Simulation summary

crystal	space group	system	method	γ_surf [J/m2]
BiSBr	Pnma	(100) surface	r²SCAN+rVV10	0.17
Ti2Os	I4/mmm, #139	(110) slab	PBE	2.09
PbO2	P-3m1, #164	(0001) slab	r²SCAN+rVV10	0.19
KLaCu2Sb2	P-3m1, #164	(0001) slab, differently terminated	r2SCAN	0.63